Simulation summary

Calculations on Nb3FrO8 (R-3c, no. 167) with hybrid DFT (HSE06) yield a formation energy from the elements of -2.65 eV per atom.
Calculations on FeCoNi2 (P4/mmm) with DFT (r2SCAN) yield a formation energy from the elements of -0.10 eV per atom.
Calculations on Be4PoTe3 (P-43m, no. 215) with r²SCAN+rVV10 yield a formation energy from the elements of -0.37 eV per atom.
With HSEsol, we obtain for Tl2GeTe3 (Pnma, no. 62) a formation energy from the elements of -0.23 eV per atom.